Calculated properties

* Rb2AlGaO4 (I-4m2): DFT-PBEsol mixing energy relative to RbAlO₂ and RbGaO₂ in the Fd3̄m structure -2.451 meV/atom